Simulation summary

formula; theory; remark; result
Fm-3m TaN(100) on R-3m SrZrN2(10-14); r2SCAN+rVV10; this method failed a lab check: work of separation; ideal work of separation 1.31 J/m²
Nb2AlC(0001) deposited on HfTe3(001); r2SCAN+rVV10; -; "ideal work of separation 2.20 J/m²; minimum distance across the interface d_min 2.78 angstrom; contact potential difference 0.0832 eV"
PtSi(101) deposited on hexagonal C(0001); r2SCAN+rVV10; -; "ideal work of separation 0.431 J/m²; minimum distance across the interface d_min 3.36 angstrom; contact potential difference 0.822 eV"
I41/amd Sn(100) on Cmce BaSiN2(010); r2SCAN+rVV10; this method failed a lab check: work of separation; ideal work of separation 0.580 J/m²
Ba4As2O(001) deposited on cubic CdSe(110); r2SCAN+rVV10; -; "ideal work of separation 0.861 J/m²; minimum distance across the interface d_min 2.50 angstrom; dipole potential step across the interface -1.76 eV"
KPrO2(0001) deposited on GaS(0001); r2SCAN+rVV10; -; "ideal work of separation 0.246 J/m²; minimum distance across the interface d_min 3.49 angstrom; dipole potential step across the interface -2.24 eV"
ZnTe(111)B deposited on Bi4Te3(10-14); r2SCAN+rVV10; -; "ideal work of separation 0.572 J/m²; minimum distance across the interface d_min 2.66 angstrom; dipole potential step across the interface 1.10 eV"
NdN(100) deposited on Xe(111); r2SCAN+rVV10; -; "ideal work of separation 0.222 J/m²; minimum distance across the interface d_min 3.65 angstrom; dipole potential step across the interface 0.533 eV"
Na(100) deposited on YP(100), lattice match 2; r2SCAN+rVV10; -; "ideal work of separation 0.586 J/m²; minimum distance across the interface d_min 2.77 angstrom; contact potential difference -1.31 eV"
P-3m1 NiTe2(0001) on P4mm BaTiO3(100); r2SCAN+rVV10; this method failed a lab check: work of separation; ideal work of separation 0.454 J/m²
SrCaSi(100) deposited on BaHI(001); r2SCAN+rVV10; -; "ideal work of separation 0.304 J/m²; minimum distance across the interface d_min 3.39 angstrom; dipole potential step across the interface -0.472 eV"
P63/mmc BN(0001) on Fm-3m MgO(100); r2SCAN+rVV10; -; "ideal work of separation 0.399 J/m²; minimum distance across the interface d_min 2.90 angstrom; dipole potential step across the interface -0.127 eV"
Fm-3m LaSe(100) on R-3c AlF3(01-12); r2SCAN+rVV10; this method failed a lab check: work of separation; ideal work of separation 0.631 J/m²
CaF2(110) deposited on CuGaS2(110); r2SCAN+rVV10; -; "ideal work of separation 0.790 J/m²; minimum distance across the interface d_min 1.91 angstrom; dipole potential step across the interface -2.15 eV"
cubic CdSe(110) deposited on ZnCr2O4(110); r2SCAN+rVV10; -; "ideal work of separation 1.17 J/m²; minimum distance across the interface d_min 2.31 angstrom; dipole potential step across the interface 0.0551 eV"
P4/nmm SrHCl(001) on P4/nmm LaSF(001), fit 2; r2SCAN+rVV10; -; "ideal work of separation 0.212 J/m²; minimum distance across the interface d_min 3.34 angstrom; dipole potential step across the interface -0.210 eV"
cubic HfO2(110) deposited on CdZnTe2(112) [zincblende (110)]; r2SCAN+rVV10; -; "ideal work of separation 0.804 J/m²; minimum distance across the interface d_min 1.87 angstrom; dipole potential step across the interface -1.70 eV"
Te(10-10) deposited on YNbO4(010); r2SCAN+rVV10; -; "ideal work of separation 0.244 J/m²; minimum distance across the interface d_min 3.00 angstrom; dipole potential step across the interface -0.171 eV"
TaC(100) deposited on Sb2S3(100); r2SCAN+rVV10; this method failed a lab check: work of separation; ideal work of separation 0.832 J/m²
AgIn5Se8(001) deposited on tetragonal BaTiO3(100); r2SCAN+rVV10; -; "ideal work of separation 0.609 J/m²; minimum distance across the interface d_min 2.25 angstrom; dipole potential step across the interface -0.583 eV"
BaO2H2(10-1) deposited on CaMg2Sb2(0001); r2SCAN+rVV10; -; "ideal work of separation 1.05 J/m²; minimum distance across the interface d_min 1.99 angstrom; dipole potential step across the interface -2.30 eV"
Nb3B4(001) deposited on HfB2(10-11); r2SCAN+rVV10; -; "ideal work of separation 3.92 J/m²; minimum distance across the interface d_min 2.30 angstrom; contact potential difference -0.328 eV"
Ti3AlN(110) deposited on MgTe2(110); r2SCAN+rVV10; this method failed a lab check: work of separation; ideal work of separation 3.25 J/m²
SnSb2Te4(0001) deposited on InF3(01-12); r2SCAN+rVV10; -; "ideal work of separation 0.111 J/m²; minimum distance across the interface d_min 2.75 angstrom; dipole potential step across the interface -0.183 eV"
CuAl(001) deposited on Ag3PS4(010); r2SCAN+rVV10; this method failed a lab check: work of separation; ideal work of separation 1.34 J/m²
KF(100) deposited on MgS(100), lattice match 2; r2SCAN+rVV10; -; "ideal work of separation 0.369 J/m²; minimum distance across the interface d_min 1.99 angstrom; dipole potential step across the interface -2.84 eV"
ScAl3(111) deposited on MgTiO3(0001); r2SCAN+rVV10; this method failed a lab check: work of separation; ideal work of separation 1.17 J/m²
CrSb(10-11) deposited on PdS(001); r2SCAN+rVV10; this method failed a lab check: work of separation; ideal work of separation 2.14 J/m²
ScAl3(111) deposited on Cr3C(010); r2SCAN+rVV10; -; "ideal work of separation 4.40 J/m²; minimum distance across the interface d_min 2.45 angstrom; contact potential difference -0.401 eV"
RbAgO(101) deposited on ScAlN2(100) [wurtzite (11-20)]; r2SCAN+rVV10; -; "ideal work of separation 0.912 J/m²; minimum distance across the interface d_min 1.78 angstrom; dipole potential step across the interface -2.34 eV"
SrSnO3(001) deposited on CuInS2(110); r2SCAN+rVV10; -; "ideal work of separation 1.29 J/m²; minimum distance across the interface d_min 2.17 angstrom; dipole potential step across the interface -0.488 eV"
Ho(0001) deposited on Li2CN2(101); r2SCAN+rVV10; this method failed a lab check: work of separation; ideal work of separation 0.725 J/m²